According to DFT (r2SCAN), La2PtLi (space group Pmc21) (on the lattice of La2PtPd) has a mean nearest-neighbor separation of 2.861 Å and an average distance from the Li site to its 9 nearest neighbors of 3.070 Å.

According to PET-MAD-S 1.6 (machine-learned potential), tetragonal Mg2Sc2Nb (space group I4/mmm) has a softest optical mode frequency at q = 0 (negative if unstable) of 99.40 cm^-1.

According to DFT (r2SCAN), monoclinic W2Ru3Ni (space group Cm) has a length of lattice vector a of 8.960 Å, a b lattice parameter of 2.722 Å, a lattice constant c of 7.557 Å, a density of 14.47 g/cm3, a mean nearest-neighbor separation of 2.624 Å and an angle between the a and c axes of the conventional cell of 114.7 deg.

According to r2SCAN-L, BaSrZrTaO6 (space group P4/nmm) (+0.75% shear strain between [001] and [110]) has a N(E) within ~0.4 eV of E_F of 0.203 states/eV per atom.

According to HSE03, rhombohedral Co2CrGaO6 (space group R3) (+1.6% (0001) biaxial strain) has a largest atomic spin magnetic moment of 2.828 Bohr magnetons and a median optical excitation energy of 4.343 eV.

At the DFT-LDA level, triclinic CH3N3O2Se (space group P-1) (pressurized to 6 GPa) shows a volume per atom of 9.1 A^3/atom.

At the OFR2 level, trigonal V2CoNi2Si4 (space group P3m1) shows a net magnetization of 0.16 μ_B/atom.

According to HSE06+BSE, Mg2PN3 (space group Cmc21) (+1.5% uniaxial strain along [001]) has a binding energy E_b of the lowest-energy direct exciton of 0.576 eV, a lowest bright exciton energy of 5.285 eV, a reflectance at 589 nm of 12.71 % and a refractive index n (λ = 589 nm) of 2.108.

At the MACE-MPA-0 (machine-learned potential) level, CoNi2Se4 (space group C2/m) (+0.5% biaxial strain in the (010) plane) shows a strain energy per atom of 0.328 meV atom⁻¹ and an average of the two in-plane principal stresses (tension taken as positive) of 0.627 GPa.

At the TASK level, monoclinic V2OH2F2 (space group C2/c) shows a net magnetization of 0.57 μ_B/atom.

According to DFT (PBEsol), TaMo2Si3C6 (space group P3m1) has a ΔE_f of 0.18 eV/atom.

At the optB88-vdW level, rhombohedral Ni2ZrSnO6 (space group R3) (FM) shows an electron band mass of 2.83 m0.